Simulation summary

With HSE06+D3, we obtain for AsSe2 [C2/m] an average layer-to-layer distance of 5.062 Å.